Computed values

When Bi$_{2}$CuO$_{2}$Y$_{2}$Zn (P-4m2) is calculated with PBEsol+U, the average volume per atom is 19.4 Å³ per atom.